formula & space group & system & method & remark & result \\
\hline
gaseous BMe(OH)2 & - & name: dihydroxy(methyl)borane & PBE0-D3(BJ)//ωB97X-D3(BJ) & not checked against measurements & vertical ionization energy 11.60 eV; adiabatic ionization energy 10.38 eV \\
ligand-exchange intermediate for TaI5(g) + AlCl3(g) → TaClI4(g) + AlCl2I(g) & - & singlet, with both the old and the new bonds & ωB97X-D3(BJ) & - & Ta-I distance (bond that the reaction breaks) 2.89 Å; Ta-I Mayer bond order (bond that the reaction breaks) 0.66; Al-Cl distance (bond that the reaction breaks) 2.22 Å; Al-Cl Mayer bond order (bond that the reaction breaks) 0.76; Ta-Cl distance (bond that the reaction forms) 2.61 Å; Ta-Cl Mayer bond order (bond that the reaction forms) 0.51 \\
nitrogen incorporated in place of oxygen in an amorphous In-Ga-O network (In-to-Ga ratio of 3 to 1) & - & at an O site originally bonded to In at 2.13 Å, In at 2.21 Å, In at 2.31 Å, In at 2.64 Å & HSE06 & a learned potential made the glass; not checked against measurements, and a related check on crystals missed; one site in one model & transition level above valence band (+1/-1) 1.80 eV \\
bond scission of adsorbed RuO(C2H5)F3 that gives RuO(C2H4)F3* and H* on ruthenium (0001) & - & - & RPBE//rev-vdW-DF2 & - & activation barrier from the adsorbed reactant 1.00 eV \\
amorphous InGaZnO4 (cooled at 270 K/ps) & - & In atom (neighbours O at 2.06, 2.07, 2.13, 2.16 and 2.24 Å; nearest metal Zn at 2.87 Å; 7.41 Å from the defect) at an O vacancy holding one H (charge 0; as H on metal; the missing O was bonded to 2 In and 2 Zn; nearest metals Zn at 1.7 Å, Zn at 1.7 Å, In at 2.7 Å, Ga at 3.0 Å and In at 3.2 Å) & r2SCAN & not checked against measurements; a learned potential made the glass; the structure isn't a minimum in HSE06; it may ionize in a larger cell; this method's Ga and In couplings were 30 to 70% too small in two measured radicals; the isotropic part lacks core polarization; this form is never the stable one in HSE06 & isotropic ¹¹⁵In hyperfine coupling 110 MHz; principal ¹¹⁵In hyperfine value (smallest in size) 107 MHz; principal ¹¹⁵In hyperfine value (middle in size) 107 MHz; principal ¹¹⁵In hyperfine value (largest in size) 118 MHz \\
Y/Mo co-doped tetragonal ZrO2 (P42/nmc) with 12.5% Y and 6.25% Mo on the cation sites & - & stress-free, one quasi-random Zr26Y4Mo2O64 cell & r2SCAN & not checked against measurements & shortest edge of the pseudocubic cell 5.125 Å; middle edge of the pseudocubic cell 5.140 Å; longest edge of the pseudocubic cell 5.242 Å \\
gas-phase reaction TaF4(NiPr2) → TaHF4 + iPrN=CMe2 & - & - & ωB97M(2)//PBE0-D3(BJ) & not checked against measurements; the saddle lies below the separated products & activation enthalpy at 298 K (one step) 169.6 kJ/mol \\
adlayer of iPr-amd on Al/Co-terminated CoAl(110) & - & 1.6 nm² cell, iPr-amd: N,N'-diisopropylacetamidinate & RPBE//rev-vdW-DF2 & not checked against measurements; a forced packing, past saturation & mean formation energy per adsorbate (2.5 per nm², against CH4(g), NH3(g) and H2(g)) 10.67 eV \\
SiN:H (amorphous, H content 20 at.%, model Si44N62H26) & - & reaction Si-N + H2 → Si-H + H-N of one molecule with one Si-N bond, at one 1.71 Å bond picked as typical, with the attacked Si bonded to 4 N, and the leaving N to 3 Si at angles of 117° and 126° to the bond & r2SCAN on r2SCAN+rVV10 geometries & barely checked against measurements; the glass is a bond-switching model; probably about 0.2 eV too low, to judge by coupled cluster on molecules; the attacked bond doesn't fully break & transition-state energy (relative to the free gas and the empty glass) 2.73 eV; activation barrier (from the molecule's lowest state beside the bond) 2.53 eV \\
wurtzite gallium(III) nitride & #186 & tungsten interstitial, net spin 0 μB at charge +4 and 1 μB at charge +3, in a metastable form at charge +4 & DD-r2SCAN & - & transition level above valence band (+4/+3) 1.04 eV; transition level below conduction band (+4/+3) 2.65 eV \\
elementary step N2H4* → NH2NH* + H* on NH-covered Rh(211) with 9.4 preadsorbed NH per nm² & - & 1.07 nm² cell & r2SCAN+rVV10//rev-vdW-DF2 & not checked against measurements; the slab's lower magnetic state isn't used & reaction energy (each species adsorbed separately) -0.29 eV \\
PtSi(011) slab with one B atom substituted at the Pt site 1.0 Å below its Si-terminated surface & - & axes b < a < c & BEEF-vdW on rescaled rev-vdW-DF2 geometries & the same calculation in rev-vdW-DF2 missed its lab check on pure metals; a host atom moved far off its site & substitution energy (B taken from gaseous BH3 minus 3/2 H2, Pt returned to solid Pt) 1.43 eV; segregation energy (from the like site 4.0 Å deep, negative if this site is favored) -0.12 eV \\
unmodified molybdenum (110) & - & ordered monolayer of the phosphonic acid C18H39O3P (R-PO(OH)2 → RPO3H* + ½ H2, R = octadecyl), 3.58 molecules per nm², 1 per cell & rev-vdW-DF2 & not checked against measurements & reaction energy per molecule (from the uncoated surface and the gas, negative if favourable) -4.12 eV; reaction energy per area (from the uncoated surface and the gas, negative if favourable) -14.7 eV/nm²; work function of the uncoated surface 4.82 eV \\
the gas-phase dissociative ionization e⁻ + CFI2 → CI2⁺ + F + 2 e⁻ & - & - & r2SCAN-D4//ωB97X-D3(BJ) & not checked against measurements & thermochemical threshold energy at 0 K 12.42 eV \\
Ru2P (diruthenium phosphide) & #62 & r2SCAN structure, axes b < a < c & r2SCAN + Boltzmann transport with a constant mean free path & not checked against measurements & transverse orbital magnetoresistance Δρ/ρ (averaged over three axes, with field times mean free path at 100 T nm) 2.9 %; transverse orbital magnetoresistance Δρ/ρ (averaged over three axes, with field times mean free path at 1000 T nm) 68 %; longitudinal orbital magnetoresistance Δρ/ρ (averaged over three axes, with field times mean free path at 100 T nm) 1.4 %; longitudinal orbital magnetoresistance Δρ/ρ (averaged over three axes, with field times mean free path at 1000 T nm) 20 % \\
CH2CCH(ads) → CH2C(ads) + CH(ads) on Ir(111) & - & - & r2SCAN+rVV10//rev-vdW-DF2 & the same calculation in rev-vdW-DF2 missed its lab check & activation barrier from the adsorbed reactant 0.75 eV \\
BCC W(110)/BCC W(110) contact with a cubic (B1) TiN(001) interlayer 2 atomic layers thick & - & listed from the bottom up, matched at 15:12:15 surface cells, strained by up to 2.2%, each crystal's close-packed rows turned from the last one's by 8° then 8° & r2SCAN + Landauer transport & this method missed its lab check on sharp joins of pure metals; an idealized interface & specific resistance 2.21 fΩ m²; mean electron reflection probability 63.8 %; Landauer conductance per area 0.2889 ×10¹⁵ S/m² \\
the reaction MoF6(g) + 7/6 Si3H8(g) → MoSi2(s) + 3/2 SiF4(g) + 14/3 H2(g) & - & - & ωB97M-V with measured sublimation enthalpies and rev-vdW-DF2's formation energy of the solid & this method missed its lab check & reaction enthalpy at 298 K -10.76 eV \\
monatomic hydrogen adsorbed on the (100) facet of CoSi terminated by both Co and Si after adsorption of 13.7 silicon atoms per square nanometer & - & 1.17 nm² cell & optB88-vdW//rev-vdW-DF2 & the same calculation in rev-vdW-DF2 missed its lab check on clean surfaces & formation energy (against H2(g)) -0.52 eV; change in adsorption energy from the clean surface (positive if weaker) -0.33 eV \\
the second transition state in the aqueous oxidation of the Si-Si bond of SiH2-SiH2 in the ring SiH2(SiH2)3 (a cluster model of amorphous silicon) by HO2⁻ & - & 3 further explicit waters, etchant at 1 mol/L, multistep oxidation; at this point: Si-Si breaks & B3LYP-D4/C-PCM & - & Si-Si distance (bond to the leaving group) 3.193 Å; magnitude of the imaginary frequency 66 cm-1 \\
SiO2 on (001) silicon (model 3) & - & Si atom (bonded to 2 O at 1.64 Å and 2 Si at 2.33 to 2.35 Å; 0.6 Å from the defect's centre; 0.9 Å into the Si from the interface) at a regular Si-Si bond with added F (charge +1; 0.6 Å into the Si from the interface) in a stack & r2SCAN ΔSCF on HSE06 geometries & atoms' shifts narrowly missed their lab check; one small model of the interface; the passivant doesn't stay bonded at the defect; the named bond stays whole, and another breaks; the frozen core made Si's shifts 12% too large in test molecules & core-level Si 2p binding-energy shift (relative to the same atom without the defect) 0.41 eV \\
two-atom system of uncharged Hf and Ir in free space & - & lowest electronic state found, head-on collision, by centre-of-mass energy & scalar-relativistic r2SCAN & not checked against measurements; lacks spin-orbit coupling, which matters here & distance of closest approach (at 1 eV) 1.683 Å; distance of closest approach (at 3 eV) 1.647 Å; distance of closest approach (at 10 eV) 1.552 Å; distance of closest approach (at 30 eV) 1.405 Å; distance of closest approach (at 100 eV) 1.192 Å \\
gaseous ZrMeF2 & - & name: difluoro(methyl)zirconium & binary-encounter-Bethe (BEB) theory on Hartree-Fock orbitals with an ωB97M-V threshold & not checked against measurements; Hartree-Fock's electronic state may differ from DFT's & electron-impact ionization rate coefficient (Maxwellian electrons, kT = 2 eV) 4e-16 m³/s; electron-impact ionization rate coefficient (Maxwellian electrons, kT = 3 eV) 2.3e-15 m³/s; electron-impact ionization rate coefficient (Maxwellian electrons, kT = 5 eV) 1.2e-14 m³/s; electron-impact ionization rate coefficient (Maxwellian electrons, kT = 10 eV) 5.9e-14 m³/s \\
rutile germania & - & gallium–hydrogen defect pair (Ga_Ge–H_i), charge 0, C1 symmetry, local vibrational mode: the 2nd highest of 3, a bend or wag of H across its bond to O & r2SCAN & - & harmonic wavenumber 1274 cm-1; harmonic wavenumber (D in place of the defect's H) 928 cm-1; harmonic wavenumber (¹⁸O in place of ¹⁶O at an O 0.98 Å from the defect's H) 1272 cm-1 \\